Simulation summary

compound, system, functional, remark, initial-state O 1s binding-energy shift (relative to its element's mean in the defect-free film) [eV], initial-state O 1s binding-energy shift (relative to the same atom without the defect) [eV]
amorphous InGaZnO4, "O atom (bonded to 3 In; to 3 In and 1 Ga without the defect; 3.51 Å from the defect) at interstitial H (charge -1; as a hydroxyl; nearest metals Zn at 2.4 Å, Ga at 2.4 Å, Zn at 2.5 Å, In at 2.7 Å and In at 2.8 Å)", r2SCAN, "not checked against measurements; a learned potential made the glass; metals trap two of the electrons, and in HSE06 such forms are almost never as stable as charge +1; without the cell's charged background, about 0.2 eV higher per unit of positive charge; with the core hole its sign may differ", -0.29, -0.29